First-principles data

r2SCAN run on La4Ag5Au in Amm2, No. 38 finished: enthalpy of formation = -0.4 eV atom⁻¹